DFT results

| crystal | space group | system | theory | result | experiment |
|---|---|---|---|---|---|
| orthorhombic cesium strontium chloride | Imma, no. 74 | - | r²SCAN+rVV10 | mass density 3.12 g/cm3; crystal binding energy relative to isolated atoms 4.02 eV/atom | - |
| Y2(CN2)3 | C2/m | - | GGA-PBE | mass density 2.69 g/cm3; energy relative to the most stable decomposition products 7 meV per atom; crystal binding energy relative to isolated atoms 6.57 eV/atom | - |
| orthorhombic Ba1 Pd1 S3 Ti1 | Cmcm, no. 63 | - | r²SCAN | mass density 5.19 g/cm3; energy relative to the most stable decomposition products 143 meV per atom; crystal binding energy relative to isolated atoms 4.77 eV/atom; electronic DOS g(EF) 0.19 per eV per atom | - |
| rhombohedral Li6 Lu1 Sb3 | R-3m, no. 166 | gap: HSE06, wavelength: 589, thickness: 500 | r²SCAN+rVV10 | calculated Kane parameter Ep for the transition across the lowest direct bandgap 0.46 eV | - |
| cubic Ba2 Ca1 O6 U1 | Fm-3m, no. 225 | - | r²SCAN+U | enthalpy of formation -3.46 eV/atom | Ba2 Ca1 O6 U1 (perovskite type): formation enthalpy = -3295.8 kJ/mol, or -3.4159 eV/atom (298.15 K, solution calorimetry) |
| orthorhombic indium monosulfide | Pnnm, no. 58 | - | HSE06, on the structure from r²SCAN | optical dielectric constant ε∞ calculated with HSE06 7.48 | - |
| stibivanite-2M (VSb2O5) | - | - | r²SCAN | maximum local magnetic moment 0.67 μ_B; magnetization 0.00 T; energy of the lowest non-ferromagnetic order relative to the ferromagnetic state -6 meV per magnetic atom | - |
| triclinic Be1 O5 Sr1 Y2 | P-1, no. 2 | - | r²SCAN | magnetic moment per atom 0.00 μB per atom | - |